Simulation summary

Calculations on N<sub>3</sub>Ta<sub>2</sub>W (space group Cm, #8) with DFT (PBEsol) yield a lowest optical phonon at the zone centre (negative if imaginary) of 158.1 cm⁻¹, an electron-phonon coupling constant λ of 0.589 and an electrons' mean free path at 300 K of 4.801 nm.
With DFT (r2SCAN), we obtain for C<sub>3</sub>NbVW (space group I4mm, #107) a volume of 10 Å³ per atom.
Calculations on PbGeSi (space group P-1) with DFT (PBEsol) yield a theoretical band gap of 0.0 eV.
Calculations on Ba<sub>3</sub>GeO<sub>5</sub> (space group P-43m, #215) with r2SCAN+D3(BJ)-ATM yield an electron effective mass of 0.42 electron masses.
With DFT (r2SCAN), we obtain for BaGaPdZn<sub>2</sub> (space group Imm2, #44) (at 2 GPa) a density of states within about 0.2 eV of the Fermi level of 0.453 states/eV per atom.
Calculations on Li3CoO4 (space group Cmmm) with DFT (r2SCAN) (remark: not the ground state) yield a theoretical band gap of 0.2 eV.
Calculations on Ag<sub>2</sub>AuRbS<sub>2</sub> (space group C2/m, #12) (+0.8% biaxial strain in the (010) plane) with DFT (r2SCAN) yield a lattice constant a of 10.46 Å, a lattice constant b of 5.759 Å, a lattice constant c of 5.724 Å, a density of 5.418 g/cm³, a mean distance to the nearest neighbour of 2.563 Å and a shortest distance from Rb to its first shell of neighbours of 3.569 Å.
With PET-OMat-S (machine-learned potential), we obtain for Cu<sub>2</sub>Ni<sub>4</sub>Sb<sub>3</sub>Sn<sub>3</sub> (space group R32, #155) a formation energy of -0.2 eV per atom.
Calculations on O<sub>2</sub>Sn (space group C2/m, #12) with DFT (r2SCAN) yield a density of 6.534 g/cm³, a mean distance to the nearest neighbour of 2.056 Å, a lattice constant a of 14.88 Å, a lattice constant b of 3.196 Å, a lattice constant c of 4.840 Å and a β of the conventional cell of 93.22 °. In experiments on O2Sn (cassiterite, P42/mnm), the density is 6.95 g/cm³ (single crystal).
With DFT (LDA), we obtain for BaSi<sub>3</sub>Zn (space group I-4m2, #119) a volume of 20 Å³ per atom.
Calculations on La<sub>4</sub>Se<sub>3</sub>Sn (space group I4/mmm, #139) (+1.6% uniaxial strain along [100], other dimensions held) with MACE-MPA-0 (machine-learned potential) yield a lowest optical phonon at the zone centre (negative if imaginary) of 61.01 cm⁻¹.
Calculations on Al3As2Sb (space group P3m1) (+2% biaxial strain in the (0001) plane) with DFT (r2SCAN) yield a lowest optical phonon at the zone centre (negative if imaginary) of 58.36 cm⁻¹, a mean lattice thermal conductivity at 300 K of 41.38 W/(m K), a lattice thermal conductivity across the c axis at 300 K of 46.50 W/(m K), a lattice thermal conductivity along the c axis at 300 K of 31.16 W/(m K) and a mean lattice thermal conductivity at 300 K with a single isotope of each element of 42.14 W/(m K).
Calculations on O<sub>2</sub>V (space group Fm-3m, #225) with DFT (PBEsol) (remark: without LO-TO splitting) yield a highest zone-center phonon of 565 cm⁻¹. Experimentally, O2V (low-temperature phase, P21/c) has a highest zone-centre phonon of 710 cm⁻¹ (infrared-active, E perpendicular to a_m, infrared spectroscopy).
Calculations on SSeZr (space group P2<sub>1</sub>/m, #11) (-1.5% biaxial strain in the (100) plane) with PET-OMAD-S+D3(BJ) (machine-learned potential) (remark: without LO-TO splitting) yield a highest zone-center phonon of 332 cm⁻¹.
With DFT (r2SCAN), we obtain for ordered Cd<sub>0.8</sub>Zn<sub>0.2</sub>S<sub>0.4</sub>Te<sub>0.6</sub> (space group R3m, #160) a formation energy of -0.6 eV per atom.
Calculations on Al<sub>2</sub>GeSe (space group I-42d, #122) (+3% biaxial strain in the (001) plane) with hybrid DFT (HSE06) yield a theoretical band gap of 1.8 eV.
With DFT (r2SCAN), we obtain for O<sub>7</sub>Sn<sub>2</sub>Ta<sub>2</sub> (space group C2/m, #12) a density of 7.700 g/cm³, a mean distance to the nearest neighbour of 1.944 Å, a lattice constant a of 8.123 Å, a lattice constant b of 6.896 Å, a lattice constant c of 5.484 Å and a β of the conventional cell of 93.10 °. When O7Sn2Ta2 (sukulaite, Fd-3m) is measured, the density is 8.33 g/cm³ (synthetic).
With DFT (LDA), we obtain for SrAu2Te2 (space group I4/mmm) a volume of 25 Å³ per atom.
Calculations on Ba<sub>3</sub>Cl<sub>2</sub>IP<sub>3</sub>Sr<sub>3</sub> (space group Cm, #8) with HSE12 yield a volume of 35 Å³ per atom.
With DFT (r2SCAN), we obtain for PdPtW (space group Cmcm, #63) (+3.6% biaxial strain in the (100) plane, other dimensions held) a mean distance to the nearest neighbour of 2.741 Å, a shortest distance from W to its first shell of neighbours of 2.741 Å and a longest distance from W to its first shell of neighbours of 2.856 Å.
With DFT (PBEsol), we obtain for CN<sub>2</sub>Zn (space group R-3m, #166) an electron effective mass of 0.69 electron masses.
With DFT (r2SCAN), we obtain for PdPtSn<sub>4</sub> (space group P4/mmm, #123) a phonon-limited resistivity at 300 K of 13 μΩ cm.
Calculations on Sr4Au2AsP (space group P2/m) with DFT (PBEsol) yield an elastic Debye temperature of 186.0 K.
Calculations on AuZn<sub>4</sub>Zr (space group P6/mmm, #191) with DFT (PBEsol) yield an elastic constant C33 of 199.2 GPa, an elastic constant C44 of 35.50 GPa, a Poisson's ratio (Hill average) of 0.316, a longitudinal speed of sound in a polycrystal of 4.437 km/s, a transverse speed of sound in a polycrystal of 2.303 km/s and an elastic Debye temperature of 306.9 K.